DFT results

We ran hybrid DFT (HSE06) on rhombohedral GeSb2Se2Te2 [R-3m] (+1% biaxial strain in the (10-10) plane) and found that its mean atomic volume is 27.3 Å³/atom.